Simulation summary

With a collision-limit estimate on PBE0-D3(BJ), we obtain for the gas-phase reaction SiF(NMe2)3 → SiF(NMe2)2 + NMe2 (remark: not checked against measurements) a log10 of an upper bound on the high-pressure rate constant in s⁻¹ at 200 °C of -23.7, a log10 of an upper bound on the high-pressure rate constant in s⁻¹ at 300 °C of -16.0 and a log10 of an upper bound on the high-pressure rate constant in s⁻¹ at 400 °C of -10.6. With rev-vdW-DF2, we obtain for an atomic N adlayer on the Ni/Si-terminated NiSi(010) surface (b < a < c) (lateral cell area: 1.16 nm²) a WF at 0.9 per nm² of 5.00 eV, a layer-averaged Bader charge of the adsorbates at a surface density of 0.9 nm⁻² of -1.89 e, a WF at 3.5 per nm² of 4.91 eV, a layer-averaged Bader charge of the adsorbates at a surface density of 3.5 nm⁻² of -1.94 e, a WF at 5.2 per nm² of 4.91 eV and a layer-averaged Bader charge of the adsorbates at a surface density of 5.2 nm⁻² of -1.94 e. With scalar-relativistic PBE0, we obtain for an isolated pair of neutral Se and Ru atoms (lowest electronic state found, relative to the separate atoms) (remark: not checked against measurements) an interaction potential at an internuclear distance of 0.3 Å of 9304.8 eV, an interaction potential at an internuclear distance of 0.35 Å of 6201.0 eV, an interaction potential at an internuclear distance of 0.4 Å of 4335.5 eV, an interaction potential at an internuclear distance of 0.45 Å of 3142.2 eV, an interaction potential at an internuclear distance of 0.5 Å of 2241.9 eV and an interaction potential at an internuclear distance of 0.6 Å of 1197.3 eV. With HSE06, we obtain for a Si dangling bond (backed by three Si, a centre of the Pb family) near the interface of Si0.75Ge0.25(110)/SiO2 interface with Si0.75Ge0.25 pseudomorphically strained to Si (0.9 Å into the Si0.75Ge0.25 from interface 1, total charge +1, reaction: Si-H + H in a bond of the channel → bare Si + H2) (remark: one path at one site in one model; this method missed its lab check) a relative IS energy (reference: neutral dangling bond alone + H2 gas + hole at E_v of Si0.75Ge0.25) of -0.17 eV, a ΔE of the transition state vs. lone neutral DB, free H2 and one hole at E_VBM(Si0.75Ge0.25) of 0.76 eV and a relative energy of the final state (zero = isolated neutral dangling bond + H2 gas + hole at E_V of Si0.75Ge0.25) of 0.18 eV. With r²SCAN+rVV10, we obtain for the reaction Al-O + CH3OH → Al-OCH3 + H-O of one molecule with one Al-O bond in Al2O3 in the amorphous state (for cleavage of one 1.72 Å bond chosen for its low final-state energy, with attack on Al bound to 4 O and the leaving O bridging 3 Al at 127° and 148° to the cleaved bond) (remark: a learned potential made the glass; the molecule falls apart with no barrier; the attacked bond doesn't fully break) a calculated zone-center band gap of the reacted supercell of 4.63 eV. With r²SCAN+rVV10, we obtain for P42/nmc tetragonal HfO2, Gd on 6.25% of cation sites, compensating O vacancies on 1.56% of O sites (on a (111) polar-phase template at -1% epitaxial strain, in its own energetically favored orientation, one Hf30Gd2O63 quasirandom configuration) (remark: not checked against measurements; the tetragonal cell is distorted, and is tetragonal only on average) an average high-frequency dielectric constant ε_∞ of 4.69. Calculations on the transition state of the gas-phase protolysis TiCpCl3 + CH3OH → Ti(CH3O)CpCl2 + HCl (singlet pathway) with ωB97X-D3(BJ) yield a length of the developing hydrogen–chlorine bond of 1.61 Å and a Mayer bond order of the forming H-Cl bond of 0.48. Calculations on antipolar orthorhombic (Pbca) HfO2 co-doped with 12.5 cat.% Y and 12.5 cat.% Ta (fully relaxed, single Hf24Y4Ta4O64 SQS) with r²SCAN+rVV10 yield an effective number of nearest neighbors of O of 3.4 and a mean bond length of oxygen atoms of 2.129 Å. With r2SCAN, we obtain for a Ga atom (bonded to 4 O; 3.11 Å from the defect) at an O vacancy (charge +2; the missing O was bonded to 4 Zn; nearest metals Zn at 1.9 Å, Zn at 2.4 Å, Zn at 2.7 Å, Zn at 2.8 Å and Ga at 3.1 Å) in amorphous gallium zinc oxide with an atomic Ga:Zn ratio of 1:5 (remark: not checked against measurements; a learned potential made the glass; includes a lasting rearrangement of the glass; without the cell's charged background, about 0.2 eV higher per unit of positive charge; with the core hole its sign may differ) a Ga 1s BE shift (initial state only) vs. mean Ga BE of the defect-free film of -0.21 eV and a change in the atom's initial-state Ga 1s binding energy on introducing the defect of 0.10 eV. With rev-vdW-DF2//r²SCAN+rVV10, we obtain for the reaction RuCp2 → C10H9Ru* + H* (by C-H scission, on the surface's metal atoms; RuCp2 = bis(cyclopentadienyl)ruthenium) at a full inhibitor layer of butylphosphonic acid (bound by BuPO3H2 → PC4H10O3* + ½ H2; 5.6 per nm²) on bare TiN(100) surface (slab cell with a surface area of 1.78 nm²) (remark: not checked against measurements; a surface atom is drawn up, over an unknown barrier; from a constrained structure, not a true saddle; its electronic state is in doubt) a saddle-point energy relative to the isolated reactants of 10.71 eV, a ΔE‡ (from the adsorbed state) of 11.10 eV and a shift of the transition-state energy by the inhibitor, inhibited less uninhibited surface, each at its best site of 9.88 eV. With PBEsol, we obtain for rutile TiO2 ((100) film strained 25% of the way to the lattice of SnO2, space group Pnn2, the ideal rutile cell's axes) (remark: not checked against measurements; functionals disagree on how polar it is; the cell is polar, so this may be a frozen ferroelectric's response; undoped rutile TiO2 comes out much too soft) an ionic contribution to the polarization based on formal charges of 24.5 μC/cm². Calculations on barium-doped Hf0.5Zr0.5O2, monoclinic P21/c polymorph, 3.12% cation-site substitution, 1.56% of O sites vacant as compensation (on a (111) polar-phase template at -1% epitaxial strain, in its own energetically favored orientation, one Zr16Hf15BaO63 quasirandom configuration) with r²SCAN+rVV10 (remark: not checked against measurements; the monoclinic phase is strongly distorted) yield a min(a_pc, b_pc, c_pc) of 5.083 Å, a length of the middle pseudocubic axis of 5.163 Å and a longest edge of the pseudocubic cell of 5.379 Å. With r²SCAN ΔSCF on r²SCAN+rVV10 geometries, we obtain for an O atom (bonded to O, and to 2 Ru of the surface) of intact adsorbed O2 on O(2×2)/Ru(0001) surface with hcp-site O at 1/4 ML coverage (adsorbed at an areal density of 0.99/nm²) (remark: at best metastable, as a reacted form is lower) a BE(O 1s) relative to the Fermi edge with single-line experimental calibration of 531.12 eV. Calculations on the initial uptake of MoCl5 after the inhibitor (dimethylamino)trimethylsilane (100 Pa; a full layer wherever it stays) on bare Mo(110) versus α-cristobalite SiO2(101) with 4.9 NH2 per nm² (precursor partial pressure 10 Pa) with transition-state theory on optB88-vdW//r²SCAN+rVV10 (no better than guessing on published processes) (remark: r2SCAN+rVV10 missed its lab check on sticking probabilities; first steps on ideal surfaces, not a film's selectivity; the slab has a lower form; this approach missed its lab check on selectivity; uptake on Mo(110) may be too high) yield a log10 of the uptake rate on Mo(110) over that on aminated cristobalite (250 °C) of 0.0, a log10 of the uptake rate on Mo(110) over that on aminated cristobalite (400 °C) of 0.0 and a log10 of the uptake rate on Mo(110) over that on aminated cristobalite (550 °C) of 0.1. With ωB97M-V//ωB97X-D3(BJ), we obtain for gaseous GaEtCl2 (name: dichloro(ethyl)gallium) an energy of the relaxed cation relative to the cation at the neutral geometry of -0.86 eV. Calculations on an O vacancy holding two H (charge +1; as H2; the missing O was bonded to 2 Ga and 2 Zn; nearest metals Ga at 1.9 Å, Zn at 2.4 Å, Zn at 3.0 Å, Zn at 3.0 Å and Ga at 3.1 Å) in amorphous Ga-Zn oxide (Ga:Zn = 1:1) with r2SCAN (remark: not checked against measurements; a learned potential made the glass; this form is never the stable one in HSE06) yield an RMS field spread σ_B of the whole In, Ga and H EPR hyperfine pattern about its center of gravity of 54.5 mT, an rms width of the whole ESR spectrum from In, Ga and H hyperfine coupling with the dominant nucleus omitted of 12.1 mT and a normalized participation ratio of the spin density (~160-atom cell) of 0.048.